Computed values

Formula & Space group & Case & Method & Mean outward shift of the defect site's first shell of neighbours [Å] & Largest shift of a host atom [Å] \\
\hline
SrAu2O4 & I41/a & neutral Au vacancy, 28-atom cell & r2SCAN & 0.166 & 0.238 \\
S₃SeZn₄ & P3m1 & S_Se× center, 32 atoms per supercell & PBE & -0.081 & 0.096 \\
IrO₄Ti & I-4m2 & Ir_Ti× center, 30 atoms per supercell & PBE & 0.021 & 0.052 \\
CaCN2 & R-3m & neutral C vacancy, 52-atom cell & r2SCAN & -0.587 & 0.587 \\
MgZn2Te3 & Imm2 & neutral Mg vacancy, 30-atom cell & r2SCAN & -0.184 & 0.267 \\
zinc-blende GeSi & F-43m & Ge_Si× center, 32 atoms per supercell & LDA & 0.037 & 0.037 \\
HfTiO4 & P21 & neutral Hf-on-Ti antisite, 24-atom cell & PBEsol & 0.060 & 0.104 \\
Hg₃S₂Te & P3m1 & S_Te× center, 24 atoms per supercell & PBEsol & -0.192 & 0.261 \\
Ga₂In₂S₂SeTe & P31m & Te_In× center (next to 1 In, 2 Se and 1 Te), 24 atoms per supercell & PBE+D3(BJ) & 0.094 & 1.098 \\
Cd₃SSeTe & P3m1 & Te_Se× center (site 2 of 2), 36 atoms per supercell & PBE & 0.131 & 0.149 \\
CNb₂O & R-3m & V_Nb× center, 28 atoms per supercell & PBEsol & 0.034 & 0.172 \\
TiNbCuAl5 & P4/mmm & neutral Cu vacancy, 32-atom cell & r2SCAN & -0.002 & 0.060 \\
O₉Pb₃Ti₂Zr & Pm & V_Pb× center (6-fold site), 30 atoms per supercell & r2SCAN & 0.260 & 0.676 \\
S₃TeZr₂ & P3m1 & V_S× center (site 1 of 3), 24 atoms per supercell & PBE+D3(BJ) & 0.259 & 1.045 \\
Ga₂InO₆Sc & P3m1 & V_O× center (next to 1 Ga and 3 In), 30 atoms per supercell & PBEsol & -0.031 & 0.226 \\
K2RuMoO6 & P4/mmm & neutral O vacancy (next to 2 Ru), 30-atom cell & PBE & 0.132 & 0.245 \\
Mo₂S₆W & Cm & V_S× center (site 4 of 6), 27 atoms per supercell & PBE+D3(BJ) & -0.018 & 0.073 \\
CMoTi & P3m1 & Ti_Mo× center, 27 atoms per supercell & PBE & 0.008 & 0.019 \\
SSeW & P-6m2 & V_Se× center (site 2 of 2), 36 atoms per supercell & r2SCAN+D3(BJ) & -0.088 & 0.099 \\
spinel Cr₂FeS₄ & Fd-3m & V_S× center, 28 atoms per supercell & PBE & 0.204 & 0.294 \\
F₃LiNa₂ & P-3m1 & V_Na× center, 24 atoms per supercell & PBE & 0.111 & 0.155 \\
AlN & F-43m & neutral Al vacancy, 54-atom cell & r2SCAN & 0.206 & 0.206 \\
CoSiV & F-43m & Co_V× center, 24 atoms per supercell & PBE & -0.015 & 0.015 \\
Pt₃S₂Se₄ & P3m1 & V_Pt× center (site 3 of 3), 36 atoms per supercell & r2SCAN+D3(BJ) & 0.066 & 0.317 \\
AlInGaPSb2 & P21 & neutral P vacancy, 24-atom cell & r2SCAN & -0.089 & 0.899 \\
Cu₂GaInS₄ & I-4 & In_Cu× center (site 1 of 2), 32 atoms per supercell & PBE & 0.267 & 0.269 \\
AgMgY & P31m & Mg_Ag× center, 27 atoms per supercell & r2SCAN & 0.095 & 0.151 \\
CdZn2Te3 & Cm & neutral Cd vacancy (site 2 of 2), 36-atom cell & PBE & -0.271 & 0.335 \\
Al₂GaInO₆ & R3 & V_Al× center (site 2 of 2), 40 atoms per supercell & PBE & 0.207 & 0.264 \\
CdTe & P3m1 & V_Te× center, 36 atoms per supercell & PBEsol & -0.365 & 1.427 \\
In3GaSe4 & P3m1 & neutral Ga-on-Se antisite (site 2 of 4), 32-atom cell & rev-vdW-DF2 & -0.146 & 0.147 \\
O₄SiSn & P-42₁m & V_O× center (3-fold site), 24 atoms per supercell & PBEsol & -0.033 & 0.586 \\